Simulation summary

gas-phase reaction SnH3(NMe2) → SnH3 + NMe2 by a collision-limit estimate on ωB97M(2)//PBE0-D3(BJ) (remark: not checked against measurements) → log10(k∞,max/s⁻¹) at 200 °C -9.9, log10(k∞,max/s⁻¹) at 300 °C -5.0, log10(k∞,max/s⁻¹) at 400 °C -1.5
the gas-phase reaction TaCl4(NEt2) → TaCl3(NEt2) + Cl by a collision-limit estimate on ωB97M-V//PBE0-D3(BJ) (remark: not checked against measurements) → log10(k∞,max/s⁻¹) at 200 °C -22.1, log10(k∞,max/s⁻¹) at 300 °C -15.2, log10(k∞,max/s⁻¹) at 400 °C -10.4
gas-phase reaction S(OH) → S + OH by a collision-limit estimate on r²SCAN-D4//PBE0-D3(BJ) (remark: not checked against measurements) → log10(k∞,max/s⁻¹) at 200 °C -19.7, log10(k∞,max/s⁻¹) at 300 °C -13.5, log10(k∞,max/s⁻¹) at 400 °C -9.1
gas-phase reaction Rh(acac)(C2H4)2 → Rh(acac)(C2H4) + C2H4, acac: acetylacetonato by a collision-limit estimate on ωB97M(2)//PBE0-D3(BJ) (remark: not checked against measurements) → log10(k∞,max/s⁻¹) at 200 °C -1.4, log10(k∞,max/s⁻¹) at 300 °C 2.2, log10(k∞,max/s⁻¹) at 400 °C 4.7
the gas-phase reaction HfCl4(NH3) → HfCl4 + NH3 by a collision-limit estimate on ωB97M-V//PBE0-D3(BJ) (remark: not checked against measurements) → log10(k∞,max/s⁻¹) at 200 °C 6.4, log10(k∞,max/s⁻¹) at 300 °C 8.2, log10(k∞,max/s⁻¹) at 400 °C 9.4
the gas-phase reaction GaMe2(NMe2) → GaMe2 + NMe2 by a collision-limit estimate on CCSD(T)//PBE0-D3(BJ) (remark: not checked against measurements) → log10(k∞,max/s⁻¹) at 200 °C -18.5, log10(k∞,max/s⁻¹) at 300 °C -11.9, log10(k∞,max/s⁻¹) at 400 °C -7.2
gas-phase reaction ZnCl2(PMe3) → ZnCl2 + PMe3 by a collision-limit estimate on PBE0-D3(BJ) (remark: not checked against measurements) → log10(k∞,max/s⁻¹) at 200 °C 4.7, log10(k∞,max/s⁻¹) at 300 °C 6.8, log10(k∞,max/s⁻¹) at 400 °C 8.2
the gas-phase reaction TeMe(hmds) → TeMe + hmds, hmds: bis(trimethylsilyl)amido by a collision-limit estimate on CCSD(T)//PBE0-D3(BJ) (remark: not checked against measurements; spin-orbit coupling is treated only roughly) → log10(k∞,max/s⁻¹) at 200 °C -7.4, log10(k∞,max/s⁻¹) at 300 °C -2.6, log10(k∞,max/s⁻¹) at 400 °C 0.7
the gas-phase reaction ZnH(NHtBu) → ZnH + NHtBu by a collision-limit estimate on ωB97M(2)//PBE0-D3(BJ) (remark: not checked against measurements) → log10(k∞,max/s⁻¹) at 200 °C -19.4, log10(k∞,max/s⁻¹) at 300 °C -12.9, log10(k∞,max/s⁻¹) at 400 °C -8.3
gas-phase reaction Zn(OMe)2 → Zn(OMe) + OMe by a collision-limit estimate on r²SCAN-D4//PBE0-D3(BJ) (remark: not checked against measurements) → log10(k∞,max/s⁻¹) at 200 °C -16.7, log10(k∞,max/s⁻¹) at 300 °C -10.5, log10(k∞,max/s⁻¹) at 400 °C -6.2
the gas-phase reaction LaCl3(NH2Me) → LaCl3 + MeNH2 by a collision-limit estimate on r²SCAN-D4//PBE0-D3(BJ) (remark: not checked against measurements) → log10(k∞,max/s⁻¹) at 200 °C 4.4, log10(k∞,max/s⁻¹) at 300 °C 6.8, log10(k∞,max/s⁻¹) at 400 °C 8.5
gas-phase reaction MnH(CO)5 → MnH(CO)4 + CO by a collision-limit estimate on CCSD(T)//PBE0-D3(BJ) (remark: not checked against measurements; a large T1 diagnostic) → log10(k∞,max/s⁻¹) at 200 °C -1.9, log10(k∞,max/s⁻¹) at 300 °C 1.7, log10(k∞,max/s⁻¹) at 400 °C 4.2
gas-phase reaction WOCl4(py) → WOCl4 + pyridine, py: pyridine by a collision-limit estimate on ωB97M(2)//PBE0-D3(BJ) (remark: not checked against measurements) → log10(k∞,max/s⁻¹) at 200 °C 7.0, log10(k∞,max/s⁻¹) at 300 °C 9.0, log10(k∞,max/s⁻¹) at 400 °C 10.5
the gas-phase reaction HfCl4(PH3) → HfCl4 + PH3 by a collision-limit estimate on r²SCAN-D4//PBE0-D3(BJ) (remark: not checked against measurements) → log10(k∞,max/s⁻¹) at 200 °C 12.6
gas-phase reaction ZrCl3(iPr-amd) → ZrCl3 + iPr-amd, iPr-amd: N,N'-diisopropylacetamidinato by a collision-limit estimate on ωB97M(2)//PBE0-D3(BJ) (remark: not checked against measurements) → log10(k∞,max/s⁻¹) at 200 °C -31.9, log10(k∞,max/s⁻¹) at 300 °C -22.8, log10(k∞,max/s⁻¹) at 400 °C -16.5
gas-phase reaction [RhCl(PF3)2]2 → 2 RhCl(PF3)2 by a collision-limit estimate on r²SCAN-D4//PBE0-D3(BJ) (remark: not checked against measurements) → log10(k∞,max/s⁻¹) at 200 °C -2.8, log10(k∞,max/s⁻¹) at 300 °C 1.4, log10(k∞,max/s⁻¹) at 400 °C 4.4
the gas-phase reaction GeH4 → GeH3 + H by a collision-limit estimate on CCSD(T)//PBE0-D3(BJ) (remark: not checked against measurements) → log10(k∞,max/s⁻¹) at 200 °C -22.0, log10(k∞,max/s⁻¹) at 300 °C -15.2, log10(k∞,max/s⁻¹) at 400 °C -10.3
the gas-phase reaction SnHBr3 → SnHBr2 + Br by a collision-limit estimate on ωB97M-V//PBE0-D3(BJ) (remark: not checked against measurements) → log10(k∞,max/s⁻¹) at 200 °C -15.6, log10(k∞,max/s⁻¹) at 300 °C -9.8, log10(k∞,max/s⁻¹) at 400 °C -5.7
gas-phase reaction MoCl2(NH2)3 → MoCl2(NH2)2 + NH2 by a collision-limit estimate on ωB97M(2)//PBE0-D3(BJ) (remark: not checked against measurements) → log10(k∞,max/s⁻¹) at 200 °C -11.0, log10(k∞,max/s⁻¹) at 300 °C -5.7, log10(k∞,max/s⁻¹) at 400 °C -2.0
gas-phase reaction AlCl3(NCMe) → AlCl3 + MeCN, NCMe: acetonitrile by a collision-limit estimate on CCSD(T)//PBE0-D3(BJ) (remark: not checked against measurements) → log10(k∞,max/s⁻¹) at 200 °C 4.6, log10(k∞,max/s⁻¹) at 300 °C 6.9, log10(k∞,max/s⁻¹) at 400 °C 8.5
gas-phase reaction Ga(Me-amd) → Ga + Me-amd, Me-amd: N,N'-dimethylacetamidinato by a collision-limit estimate on r²SCAN-D4//PBE0-D3(BJ) (remark: not checked against measurements) → log10(k∞,max/s⁻¹) at 200 °C -21.5, log10(k∞,max/s⁻¹) at 300 °C -14.9, log10(k∞,max/s⁻¹) at 400 °C -10.2
gas-phase reaction WCl5(thf) → WCl5 + THF, thf: tetrahydrofuran by a collision-limit estimate on PBE0-D3(BJ) (remark: not checked against measurements; spin-orbit coupling is treated only roughly) → log10(k∞,max/s⁻¹) at 200 °C 8.7, log10(k∞,max/s⁻¹) at 300 °C 10.5, log10(k∞,max/s⁻¹) at 400 °C 11.7
gas-phase reaction Pd(MeCp)(allyl) → Pd(allyl) + MeCp by a collision-limit estimate on ωB97M-V//PBE0-D3(BJ) (remark: not checked against measurements; unsure, as CCSD(T) disagrees) → log10(k∞,max/s⁻¹) at 200 °C -11.6, log10(k∞,max/s⁻¹) at 300 °C -6.0, log10(k∞,max/s⁻¹) at 400 °C -2.0
gas-phase reaction V(OMe)4 → V(OMe)3 + OMe by a collision-limit estimate on ωB97M(2)//PBE0-D3(BJ) (remark: not checked against measurements) → log10(k∞,max/s⁻¹) at 200 °C -19.6, log10(k∞,max/s⁻¹) at 300 °C -12.8, log10(k∞,max/s⁻¹) at 400 °C -8.0
the gas-phase reaction [Sc(NEtMe)3]2 → 2 Sc(NEtMe)3 by a collision-limit estimate on ωB97M(2)//PBE0-D3(BJ) (remark: not checked against measurements) → log10(k∞,max/s⁻¹) at 200 °C -7.2, log10(k∞,max/s⁻¹) at 300 °C -2.3, log10(k∞,max/s⁻¹) at 400 °C 1.1
gas-phase reaction [W(NH2)5]2 → 2 W(NH2)5 by a collision-limit estimate on ωB97M(2)//PBE0-D3(BJ) (remark: not checked against measurements; a ground state's spin is unsure) → log10(k∞,max/s⁻¹) at 200 °C 12.2
the gas-phase reaction Al(thd)3 → Al(thd)2 + thd, thd: 2,2,6,6-tetramethyl-3,5-heptanedionato by a collision-limit estimate on ωB97M(2)//PBE0-D3(BJ) (remark: not checked against measurements; the program warned about an electronic state) → log10(k∞,max/s⁻¹) at 200 °C -32.8, log10(k∞,max/s⁻¹) at 300 °C -23.2, log10(k∞,max/s⁻¹) at 400 °C -16.4
gas-phase reaction [GaF]2 → 2 GaF by a collision-limit estimate on ωB97M(2)//PBE0-D3(BJ) (remark: not checked against measurements) → log10(k∞,max/s⁻¹) at 200 °C 7.0, log10(k∞,max/s⁻¹) at 300 °C 8.6, log10(k∞,max/s⁻¹) at 400 °C 9.7
gas-phase reaction Zr(NHMe)4 → Zr(NHMe)3 + NHMe by a collision-limit estimate on r²SCAN-D4//PBE0-D3(BJ) (remark: not checked against measurements) → log10(k∞,max/s⁻¹) at 200 °C -20.2, log10(k∞,max/s⁻¹) at 300 °C -13.4, log10(k∞,max/s⁻¹) at 400 °C -8.6
the gas-phase reaction Co(iPr-amd)3 → Co(iPr-amd)2 + iPr-amd, iPr-amd: N,N'-diisopropylacetamidinato by a collision-limit estimate on PBE0-D3(BJ) (remark: not checked against measurements; the functionals disagree widely; at the collision or kT/h limit) → log10(k∞,max/s⁻¹) at 300 °C 13.1, log10(k∞,max/s⁻¹) at 400 °C 13.1
the gas-phase reaction W(NH2)5 → W(NH2)4 + NH2 by a collision-limit estimate on r²SCAN-D4//PBE0-D3(BJ) (remark: not checked against measurements; a ground state's spin is unsure) → log10(k∞,max/s⁻¹) at 200 °C -20.1, log10(k∞,max/s⁻¹) at 300 °C -13.6, log10(k∞,max/s⁻¹) at 400 °C -9.0
gas-phase reaction Ti(OMe)4 → Ti(OMe)3 + OMe by a collision-limit estimate on r²SCAN-D4//PBE0-D3(BJ) (remark: not checked against measurements) → log10(k∞,max/s⁻¹) at 200 °C -22.7, log10(k∞,max/s⁻¹) at 300 °C -15.0, log10(k∞,max/s⁻¹) at 400 °C -9.7